Simulation summary

formula, symmetry, case, method, remark, result
Y2BiSbO8 (010) surface, "Cmmm, No. 65", t_film = 3.6 Å, r²SCAN, -, E_surf 1.01 J/m2
PbSnS2, Pmmn, "(100) surface, 8.2 Å film", WC, -, electron affinity 3.52 eV
TiFe2Co5, I4/mmm, "(100) surface, 5.8 Å film", GGA-PBEsol, doubtful, net magnetic moment μ 1.47 Bohr magnetons per atom
BaLaF5, C2/c, "neutral F vacancy (3-fold site), 28-atom cell, from the pure elements", SevenNet-l3i5 (machine-learned potential), -, E_f 5.41 eV
Sr-Pd-Al compound SrPd2Al, "P63/mmc, No. 194", "(10-10) facet, t_film = 11.3 Å", PET-OMAD-S (machine-learned potential), -, E_surf 1.30 J/m2
chalcopyrite AgInS2, "I-42d, No. 122", "substitutional vanadium on the silver site, 10% V-doped", r²SCAN, "doubtful: the moment doesn't fit the electron count, so bands are partly filled on this k-mesh", cell spin magnetic moment 3.729 Bohr magnetons; largest local magnetic moment (spin contribution) 2.635 Bohr magnetons
hafnium titanium palladium antimonide Hf5TiPdSb, "Pmm2, No. 25", -, r²SCAN, -, ρ_calc 12.13 g/cm³; average nearest-neighbor distance 2.738 angstrom; lattice constant a 5.439 angstrom; lattice constant b 5.465 angstrom; lattice parameter c 5.381 angstrom; average distance from Ti to its 14 nearest neighbors 3.152 angstrom
Co3Ga2Al, P4/mmm, "(110) surface, 4.0 Å film", GGA-PBEsol, -, net magnetic moment μ 0.33 Bohr magnetons per atom
Li-Pd compound LiPd2, "Fd-3m, No. 227", "Pd_Li× center, 24-atom cell, Li-rich growth conditions", BEEF-vdW, doubtful, E_f 1.58 eV
Ta3NbC2N2, "P-6m2, No. 187", -, GGA-PBEsol, -, formation energy per atom -0.80 eV/atom
Sr4Ag4TeS3Br4, "I4mm, No. 107", -, PET-OMAD-S (machine-learned potential), -, highest Gamma-point phonon wavenumber of the calculated cell 215.9 cm^-1
Sr3PbCu2O4F4, Amm2, -, r²SCAN, -, ρ_calc 6.003 g/cm³; average nearest-neighbor distance 2.252 angstrom; lattice constant a 5.600 angstrom; lattice constant b 5.606 angstrom; lattice parameter c 12.99 angstrom; average distance from Sr to its 8 nearest neighbors 2.554 angstrom
Ru-Co-Ni compound Ru2CoNi3, "P3m1, No. 156", "(11-20) facet, t_film = 6.5 Å", GGA-PBEsol, -, net magnetic moment μ 0.55 Bohr magnetons per atom
Mg4TeSeCl4, C2/m, -, r2SCAN+D3(BJ), -, V/N 22.6 Å3/atom
yttrium scandium silicide YScSi, "I4/mmm, No. 139", "(100) facet, t_film = 6.3 Å", r²SCAN, -, D(E) averaged from about 0.2 eV below to about 0.2 eV above EF 1.289 states/eV per atom
Al6P4AsSb, Pm, "neutral As interstitial, 48-atom cell", SCAN+rVV10, -, cell spin magnetic moment 0.999 Bohr magnetons; largest local magnetic moment (spin contribution) 0.170 Bohr magnetons
Mg-Y-Al compound MgYAl, "P63/mmc, No. 194", "(10-10) facet, t_film = 17.4 Å", HSEsol, doubtful: it includes the strain energy of another functional's geometry, E_surf 1.61 J/m2
sodium indium gallium selenide Na2InGaSe4, "I-4, No. 82", "(100) facet, t_film = 10.1 Å", optB88-vdW, doubtful: it includes the strain energy of another functional's geometry, E_surf 0.52 J/m2
Ti-Cr compound Ti2Cr, "I4/mmm, No. 139", -, DFT-LDA, -, calculated bandgap energy 0.00 eV
Ta-W-Mo compound Ta4W3Mo4, "C2/m, No. 12", "(100) facet, t_film = 14.3 Å", GGA-PBEsol, -, workfunction 3.93 eV
In3Al2P4As (010) surface, "Imm2, No. 44", t_film = 8.1 Å, r²SCAN, -, ionization energy 5.43 eV
Np-Fe-Al compound NpFe4Al8, "I4/mmm, No. 139", -, r2SCAN+SOC, -, D(E) averaged from about 0.4 eV below to about 0.4 eV above EF 0.605 states/eV per atom; largest local magnetic moment (spin contribution) 3.133 Bohr magnetons; largest magnitude of the atomic orbital moment μL 1.572 Bohr magnetons
tin germanide SnGe5, "P21, No. 4", -, revTPSS, -, calculated maximum gap around the Fermi energy 0.257 eV; calculated E_gap (HOMO-LUMO) 0.257 eV
Ruddlesden-Popper Ba2SnO4 (100) surface, "I4/mmm, No. 139", t_film = 8.3 Å, MS1, doubtful: it includes the strain energy of another functional's geometry, E_surf 0.82 J/m2